## HfMnGe (Pnma), (112) surface
DFT (r2SCAN) results
workfunction: 4.20 eV

## TiAsTe (Immm)
DFT (r2SCAN) results
modulus of rigidity (G): 69 GPa
Young's modulus E: 164 GPa

## alpha-B6O
AFQMC on cohesion (against r2SCAN) results
AFQMC correction to the cohesive energy: -0.19 eV atom⁻¹

## Fe3Co4Al(001) (P4/mmm)
DFT (r2SCAN) results
γ_surf: 2.78 J/m²

## K4CdAs2 (R-3m)
r2SCAN+rVV10 results
heat of formation: -0.53 eV atom⁻¹

## ZnRh2O4 (Fd-3m)
DFT (r2SCAN) results
magnetic moment per atom: 0.00 Bohr magnetons per atom

## Pd2P2O7 (C2/c)
hybrid DFT (HSE06) results
calculated bandgap: 2.87 eV

## Zr3TiO (Pm-3m)
r2SCAN+DMFT at 600 K with a fixed double counting, paramagnetic results
DMFT bandgap E_g in the PM phase: 0.0 eV
mass enhancement m*/m from DFT+DMFT: 1.08
DMFT Sommerfeld coefficient per mole of formula units: 10.0 mJ/(mol K²)
instantaneous on-site magnetic moment m_inst (DMFT): 1.601 μB
long-time μ_loc (DMFT): 0.18 μB